First-principles data

IrZrSi (#189) by HISS+SOC -> density of states within about 0.2 eV of the Fermi level 0.289 states/eV per atom
CaCrIrGe2 (I-4m2) by HISS -> density of states within about 0.2 eV of the Fermi level 0.228 states/eV per atom, spin polarisation near the Fermi level -10.48 %, largest spin moment on one atom 3.458 μB
MoRu3N2 (#156) by DFT-PBEsol -> density of states within about 0.2 eV of the Fermi level 0.764 states/eV per atom
ordered TaW0.8Mo0.2 (#123) by optB88-vdW -> density of states within about 0.2 eV of the Fermi level 0.692 states/eV per atom
Cu3AsSe4 (P-43m), -2% uniaxial strain along [001] by DFT (r2SCAN) -> density of states within about 0.2 eV of the Fermi level 0.370 states/eV per atom, energy relative to the unstrained cell 1.246 meV/atom, uniaxial stress, positive in tension -0.826 GPa
AgNi4Sn (F-43m) by DFT (r2SCAN) -> density of states within about 0.2 eV of the Fermi level 1.023 states/eV per atom, shear modulus (Hill average) 41.70 GPa, Young's modulus (Hill average) 115.2 GPa, elastic constant C11 209.3 GPa, elastic constant C12 139.5 GPa, elastic constant C44 46.93 GPa
MnCoNbSi2 (I-4m2) by HSE12s (remark: not the ground state) -> density of states within about 0.2 eV of the Fermi level 0.240 states/eV per atom, spin polarisation near the Fermi level -23.42 %, largest spin moment on one atom 3.606 μB
inverse Heusler Fe2CoSi (F-43m), +3% biaxial strain in the (001) plane by hybrid DFT (HSE06) (remark: doubtful: the run may have ended in a false, metastable or unconverged electronic or spin state) -> density of states within about 0.2 eV of the Fermi level 0.499 states/eV per atom, spin polarisation near the Fermi level -50.67 %, largest spin moment on one atom 3.026 μB
Fe2WCSn (P4/mmm) by DFT (LDA) -> density of states within about 0.2 eV of the Fermi level 0.983 states/eV per atom, spin polarisation near the Fermi level -24.16 %, largest spin moment on one atom 1.225 μB
CuPt4CoRu2 (#123), -1.5% biaxial strain in the (001) plane, other dimensions held by r2SCAN-L -> density of states within about 0.2 eV of the Fermi level 0.939 states/eV per atom, spin polarisation near the Fermi level -14.99 %, largest spin moment on one atom 1.934 μB
ordered Sn0.5Si3.5C (#8), +0.8% biaxial strain in the (001) plane by DFT-PBEsol -> density of states within about 0.2 eV of the Fermi level 0.060 states/eV per atom, energy relative to the unstrained cell 1.427 meV/atom, mean in-plane stress, positive in tension 1.725 GPa
PtIrNi6 (#123) by DFT-PBEsol -> density of states within about 0.2 eV of the Fermi level 1.698 states/eV per atom, spin polarisation near the Fermi level -16.76 %, largest spin moment on one atom 0.467 μB
Y5AsSe4 (#71) by HSE03 -> density of states within about 0.2 eV of the Fermi level 0.409 states/eV per atom
Pd2Si (dipalladium silicide) (#189), +2% biaxial strain in the (10-10) plane, other dimensions held by r2SCAN+rVV10 -> density of states within about 0.2 eV of the Fermi level 0.209 states/eV per atom, energy relative to the unstrained cell 13.32 meV/atom, mean in-plane stress, positive in tension 7.152 GPa
BaAgAl6 (P4/mmm), on the lattice of BaAgZn6 by MS2 -> density of states within about 0.2 eV of the Fermi level 0.263 states/eV per atom
Ni5Fe (#189), on the lattice of PdNi5 by MS-B86bl -> density of states within about 0.2 eV of the Fermi level 0.947 states/eV per atom, spin polarisation near the Fermi level -65.64 %, largest spin moment on one atom 3.055 μB
V5NbC2As2 (#38) by TM (remark: doubtful) -> density of states within about 0.2 eV of the Fermi level 0.696 states/eV per atom
AlGa2Ni4Lu (#166), -0.5% biaxial strain in the (10-10) plane by WC -> density of states within about 0.2 eV of the Fermi level 0.482 states/eV per atom
AuPdHf (#107) by PBEsol+SOC -> density of states within about 0.2 eV of the Fermi level 0.366 states/eV per atom
Cu2Ni2IrCo (#12) by DFT-PBEsol -> density of states within about 0.2 eV of the Fermi level 1.194 states/eV per atom, spin polarisation near the Fermi level -47.77 %, largest spin moment on one atom 1.684 μB
PdCo3Mn (#44), -3.6% biaxial strain in the (010) plane, other dimensions held by hybrid DFT (HSE06) -> density of states within about 0.2 eV of the Fermi level 0.324 states/eV per atom, spin polarisation near the Fermi level -33.73 %, largest spin moment on one atom 3.623 μB
double perovskite OsCuBa2O6, -4.5% biaxial strain in the (001) plane by DFT-PBEsol -> density of states within about 0.2 eV of the Fermi level 0.570 states/eV per atom, spin polarisation near the Fermi level 54.36 %, largest spin moment on one atom 0.520 μB, mean in-plane stress, positive in tension -6.693 GPa
TlKIn2O2 (Cm), at 2 GPa by DFT (r2SCAN) -> density of states within about 0.2 eV of the Fermi level 0.079 states/eV per atom
Ba3In2Bi4 (C2/m), +1.5% uniaxial strain along [001] by DFT (r2SCAN) -> density of states within about 0.2 eV of the Fermi level 0.135 states/eV per atom, energy relative to the unstrained cell 0.678 meV/atom, uniaxial stress, positive in tension 0.438 GPa
Cr2MoNbN2 (#99), -1.5% biaxial strain in the (001) plane by DFT-PBEsol -> density of states within about 0.2 eV of the Fermi level 0.399 states/eV per atom, energy relative to the unstrained cell 12.63 meV/atom, mean in-plane stress, positive in tension -12.67 GPa
Ga3AsTe3 (#160) by DFT-PBEsol -> density of states within about 0.2 eV of the Fermi level 0.304 states/eV per atom
RuNiAg2Al6 (Amm2) by DFT (r2SCAN) -> density of states within about 0.2 eV of the Fermi level 0.327 states/eV per atom
NaCrF6 (Fm-3m) by BLYP (remark: doubtful: the average over energy may be far from the value at the Fermi level itself, and can even change the other way) -> density of states within about 0.2 eV of the Fermi level 0.982 states/eV per atom
NiRu3Zr2Si2Ge (#38) by HSEsol -> density of states within about 0.2 eV of the Fermi level 0.419 states/eV per atom
Pt7Ti (#139), +0.5% biaxial strain in the (001) plane by DFT-PBEsol -> density of states within about 0.2 eV of the Fermi level 0.917 states/eV per atom, energy relative to the unstrained cell 0.544 meV/atom, mean in-plane stress, positive in tension 1.724 GPa
CoRh (Pnma), on the lattice of CoNi by DFT-PBEsol -> density of states within about 0.2 eV of the Fermi level 1.409 states/eV per atom, spin polarisation near the Fermi level 15.51 %, largest spin moment on one atom 1.060 μB
SnCo2Ni5 (#139), at 2.5 GPa by HSE03 -> density of states within about 0.2 eV of the Fermi level 0.402 states/eV per atom, spin polarisation near the Fermi level -38.35 %, largest spin moment on one atom 2.247 μB